First-principles data

rhombohedral LaAlO3(0001) contacted by Cu3Ge(100); r2SCAN+rVV10 with HSE06 band edges (remark: this method failed a lab check: a barrier's change between two metals on one substrate); n-type SBH: 1.62 eV; p-type SBH: 3.62 eV